Computed values

WIr [Pnma] by DFT (r2SCAN) → shear modulus 188 GPa, Young's modulus 480 GPa
Zn₄Be₆Ge₃Si₇N₂₀ [Pm] by an optimally tuned hybrid (PBE-based) → tuned share of exact exchange at short range 25.9 %, spread of the Wannier function that it's tuned on 1.25 Å²
Mg₁₆Si₇PoO₃₂ [P4̄3m] by r2SCAN0 → net moment 0.00 μB/atom
LiYGe [F4̄3m] by DFT (r2SCAN) → shear modulus 26 GPa, Young's modulus 66 GPa
RhPd₃Bi₈ [R3̄], (022̄1) face by r2SCAN+rVV10 → surface energy 0.87 J/m2
K3BiO3 [I-43m] by hybrid DFT (HSE06) → computed band gap 4.07 eV
GaSn₂Br₅ [Cmcm] by DFT (r2SCAN) → density 3.86 g/cm³, energy above competing phases 84 meV/atom, cohesive energy 2.71 eV/atom
Nb₄SiSeS₃ [I4/mcm] by DFT (r2SCAN) → computed band gap 0.00 eV
Ta2C3 [R-3m], face: (0 0 1), rich: C by DFT (r2SCAN) → surface energy of the lowest termination of (001) at the C-rich limit 1.64 J/m², work function of the lowest termination of (001) at the C-rich limit 5.64 eV
Be4P2BrCl [I-42m], (105) surface by r2SCAN+rVV10 → surface energy 0.63 J/m2
monoclinic Pr₂SiO₄Te by DFT (r2SCAN) → shear modulus 39 GPa, Young's modulus 100 GPa
KSr₂Si₂PN₆ [P2₁/c] by DFT-PBEsol → energy of formation -1.09 eV/atom